Crystal & System & Method & Remark & Nuclear quadrupole coupling constant C_Q of ¹⁷O [MHz] \\
\hline
InGaZnO$_4$ quenched into the amorphous state at 3 K ps⁻¹ & O atom (bonded to 3 In and 1 Ga; to 3 In without the defect; 3.46 Å from the defect) at an O vacancy (charge 0; the missing O was bonded to 1 In, 1 Ga and 2 Zn; nearest metals In at 1.5 Å, Ga at 1.8 Å, Zn at 2.2 Å, Zn at 2.7 Å and Ga at 3.5 Å) & LAK on r2SCAN geometries & such values missed their lab check; a learned potential made the glass; includes a lasting rearrangement of the glass & 1.43 \\